DFT results

DFT-r2SCAN predicts that an oxygen interstitial defect in Al7BN8 in Cm (an ordered alloy) (remark: the guest may have taken a host atom's site; this charge state isn't settled) has a d_NN(O–Al) at q = +2 of 1.80 angstrom.